DFT results

compound & symmetry & system & functional & remark & result \\
\hline
MnP-type iridium monosilicide & - & - & r2SCAN meta-GGA & not checked against measurements; the lattice has imaginary phonons at 295 K in one or more functionals & ρ₀λ product along a (constant mean free path approximation) 66.6 ×10⁻¹⁶ Ω m²; resistivity–mean free path product for transport along b, constant-λ approximation 8.17 ×10⁻¹⁶ Ω m²; ρλ along the c axis at constant λ 24.9 ×10⁻¹⁶ Ω m²; direction-averaged ρ₀λ product (constant mean free path approximation) 16.9 ×10⁻¹⁶ Ω m² \\
BaRu$_2$Ge$_2$ & No. 70 & r2SCAN structure, axes a < b < c & r2SCAN with spin–orbit coupling & - & ρ₀λ product along a (constant mean free path approximation) 55.1 ×10⁻¹⁶ Ω m²; resistivity–mean free path product for transport along b, constant-λ approximation 37.2 ×10⁻¹⁶ Ω m²; ρλ along the c axis at constant λ 94.0 ×10⁻¹⁶ Ω m²; ρ×λ figure of merit (constant mean free path, from the isotropic average of the conductivity tensor) 53.9 ×10⁻¹⁶ Ω m² \\
BaPt$_2$Ga$_2$ & No. 14 & r2SCAN structure, axes b < c < a & LAK & - & ρ×λ figure of merit (constant mean free path, from the isotropic average of the conductivity tensor) 32.5 ×10⁻¹⁶ Ω m² \\
beta-MgPd3 & Pm-3m & r2SCAN structure & DFT (PBEsol) & - & ρ₀λ product (constant mean free path approximation) 7.73 ×10⁻¹⁶ Ω m² \\
LaPd5 & P6/mmm & r2SCAN structure & LAK & - & ρ₀λ product along a (constant mean free path approximation) 14.7 ×10⁻¹⁶ Ω m²; ρλ along the c axis at constant λ 8.83 ×10⁻¹⁶ Ω m²; ρ×λ figure of merit (constant mean free path, from the isotropic average of the conductivity tensor) 12.0 ×10⁻¹⁶ Ω m² \\
LuAlSi & No. 63 & r2SCAN structure, axes a < c < b & LAK & - & ρ₀λ product along a (constant mean free path approximation) 12.4 ×10⁻¹⁶ Ω m²; resistivity–mean free path product for transport along b, constant-λ approximation 30.4 ×10⁻¹⁶ Ω m²; ρλ along the c axis at constant λ 20.6 ×10⁻¹⁶ Ω m²; ρ×λ figure of merit (constant mean free path, from the isotropic average of the conductivity tensor) 18.5 ×10⁻¹⁶ Ω m² \\
Zr$_3$O & No. 182 & r2SCAN structure & r2SCAN meta-GGA & - & ρ₀λ product along a (constant mean free path approximation) 37.4 ×10⁻¹⁶ Ω m²; ρλ along the c axis at constant λ 11.2 ×10⁻¹⁶ Ω m²; ρ×λ figure of merit (constant mean free path, from the isotropic average of the conductivity tensor) 21.0 ×10⁻¹⁶ Ω m² \\
Rh7B3 & P63mc & r2SCAN structure & DFT (PBEsol) & - & ρ₀λ product along a (constant mean free path approximation) 13.8 ×10⁻¹⁶ Ω m²; ρλ along the c axis at constant λ 15.0 ×10⁻¹⁶ Ω m²; ρ×λ figure of merit (constant mean free path, from the isotropic average of the conductivity tensor) 14.2 ×10⁻¹⁶ Ω m² \\
Zr$_6$PtSb$_2$ & No. 189 & r2SCAN structure & LAK & - & ρ₀λ product along a (constant mean free path approximation) 61.9 ×10⁻¹⁶ Ω m²; ρλ along the c axis at constant λ 7.53 ×10⁻¹⁶ Ω m²; ρ×λ figure of merit (constant mean free path, from the isotropic average of the conductivity tensor) 18.2 ×10⁻¹⁶ Ω m² \\
SrAl$_2$Si$_2$ & No. 164 & r2SCAN structure & HSE06 hybrid DFT & its Fermi surface is small, so slight doping could change this greatly & ρ₀λ product along a (constant mean free path approximation) 308 ×10⁻¹⁶ Ω m²; ρλ along the c axis at constant λ 853 ×10⁻¹⁶ Ω m²; ρ×λ figure of merit (constant mean free path, from the isotropic average of the conductivity tensor) 391 ×10⁻¹⁶ Ω m² \\
RuAl6 & Cmcm & r2SCAN structure, axes b < a < c & r2SCAN meta-GGA & - & ρ₀λ product along a (constant mean free path approximation) 66.0 ×10⁻¹⁶ Ω m²; resistivity–mean free path product for transport along b, constant-λ approximation 17.0 ×10⁻¹⁶ Ω m²; ρλ along the c axis at constant λ 21.3 ×10⁻¹⁶ Ω m²; ρ×λ figure of merit (constant mean free path, from the isotropic average of the conductivity tensor) 24.8 ×10⁻¹⁶ Ω m² \\
Ti$_2$Sn$_3$ & No. 64 & r2SCAN structure, axes a < c < b & DFT (PBEsol) & - & ρ₀λ product along a (constant mean free path approximation) 31.8 ×10⁻¹⁶ Ω m²; resistivity–mean free path product for transport along b, constant-λ approximation 56.8 ×10⁻¹⁶ Ω m²; ρλ along the c axis at constant λ 24.9 ×10⁻¹⁶ Ω m²; ρ×λ figure of merit (constant mean free path, from the isotropic average of the conductivity tensor) 33.6 ×10⁻¹⁶ Ω m² \\
ZrNiGa & No. 189 & r2SCAN structure & LAK & - & ρ₀λ product along a (constant mean free path approximation) 317 ×10⁻¹⁶ Ω m²; ρλ along the c axis at constant λ 8.96 ×10⁻¹⁶ Ω m²; ρ×λ figure of merit (constant mean free path, from the isotropic average of the conductivity tensor) 25.5 ×10⁻¹⁶ Ω m² \\
BaAu$_2$In$_2$ & No. 62 & r2SCAN structure, axes b < a < c & r2SCAN with spin–orbit coupling & - & ρ₀λ product along a (constant mean free path approximation) 29.9 ×10⁻¹⁶ Ω m²; resistivity–mean free path product for transport along b, constant-λ approximation 13.7 ×10⁻¹⁶ Ω m²; ρλ along the c axis at constant λ 35.6 ×10⁻¹⁶ Ω m²; ρ×λ figure of merit (constant mean free path, from the isotropic average of the conductivity tensor) 22.3 ×10⁻¹⁶ Ω m² \\
La$_2$RhSi$_3$ & No. 191 & r2SCAN structure & LAK & - & ρ₀λ product along a (constant mean free path approximation) 36.1 ×10⁻¹⁶ Ω m²; ρλ along the c axis at constant λ 25.7 ×10⁻¹⁶ Ω m²; ρ×λ figure of merit (constant mean free path, from the isotropic average of the conductivity tensor) 31.8 ×10⁻¹⁶ Ω m² \\
Li$_2$CuP & No. 194 & r2SCAN structure & HSE06 hybrid DFT & - & ρ₀λ product along a (constant mean free path approximation) 55.6 ×10⁻¹⁶ Ω m²; ρλ along the c axis at constant λ 184 ×10⁻¹⁶ Ω m²; ρ×λ figure of merit (constant mean free path, from the isotropic average of the conductivity tensor) 72.4 ×10⁻¹⁶ Ω m² \\
BaPtSn$_3$ & No. 107 & r2SCAN structure & HSE06 hybrid DFT & - & ρ₀λ product along a (constant mean free path approximation) 19.3 ×10⁻¹⁶ Ω m²; ρλ along the c axis at constant λ 26.2 ×10⁻¹⁶ Ω m²; ρ×λ figure of merit (constant mean free path, from the isotropic average of the conductivity tensor) 21.2 ×10⁻¹⁶ Ω m² \\
ZrBr & R-3m & r2SCAN structure & LAK & without dispersion, so weakly bound layers or chains may lie too far apart; its Fermi surface is small, so slight doping could change this greatly; it has a gap, or nearly one, in some functional, so may be no metal & ρ₀λ product along a (constant mean free path approximation) 273 ×10⁻¹⁶ Ω m²; ρλ along the c axis at constant λ 12400 ×10⁻¹⁶ Ω m²; ρ×λ figure of merit (constant mean free path, from the isotropic average of the conductivity tensor) 405 ×10⁻¹⁶ Ω m² \\
Y$_3$Au$_2$ & No. 127 & r2SCAN structure & DFT (PBEsol) & - & ρ₀λ product along a (constant mean free path approximation) 24.7 ×10⁻¹⁶ Ω m²; ρλ along the c axis at constant λ 17.9 ×10⁻¹⁶ Ω m²; ρ×λ figure of merit (constant mean free path, from the isotropic average of the conductivity tensor) 21.9 ×10⁻¹⁶ Ω m² \\
LuRh3C & Pm-3m & r2SCAN structure & r2SCAN with spin–orbit coupling & - & ρ₀λ product (constant mean free path approximation) 116 ×10⁻¹⁶ Ω m² \\
LuAu$_3$ & No. 59 & r2SCAN structure, axes a < c < b & DFT (PBEsol) & - & ρ₀λ product along a (constant mean free path approximation) 13.4 ×10⁻¹⁶ Ω m²; resistivity–mean free path product for transport along b, constant-λ approximation 12.1 ×10⁻¹⁶ Ω m²; ρλ along the c axis at constant λ 18.2 ×10⁻¹⁶ Ω m²; ρ×λ figure of merit (constant mean free path, from the isotropic average of the conductivity tensor) 14.1 ×10⁻¹⁶ Ω m² \\
SrAu$_2$Ga$_2$ & No. 129 & r2SCAN structure & DFT (PBEsol) & - & ρ₀λ product along a (constant mean free path approximation) 10.6 ×10⁻¹⁶ Ω m²; ρλ along the c axis at constant λ 30.5 ×10⁻¹⁶ Ω m²; ρ×λ figure of merit (constant mean free path, from the isotropic average of the conductivity tensor) 13.6 ×10⁻¹⁶ Ω m² \\
CsCl-type MgRh & - & r2SCAN structure & LAK & - & ρ₀λ product (constant mean free path approximation) 7.73 ×10⁻¹⁶ Ω m² \\
Pd$_5$InAs & No. 123 & r2SCAN structure & r2SCAN with spin–orbit coupling & - & ρ₀λ product along a (constant mean free path approximation) 38.3 ×10⁻¹⁶ Ω m²; ρλ along the c axis at constant λ 25.3 ×10⁻¹⁶ Ω m²; ρ×λ figure of merit (constant mean free path, from the isotropic average of the conductivity tensor) 32.7 ×10⁻¹⁶ Ω m² \\